DFT results

YCo2CmO6 (Pmc21) by r2SCAN+U -> formation energy -2.50 eV per atom
Tl(HF)2(AsF6)F2 (P21/c) by r2SCAN+rVV10 -> formation energy -2.05 eV per atom
monoclinic intermetallic Ti2Pd2Pt5 (C2/m, no. 12) by r²SCAN -> formation energy -0.71 eV per atom
Cu2Ag3Au8 (P2/m) by r²SCAN -> formation energy -0.03 eV per atom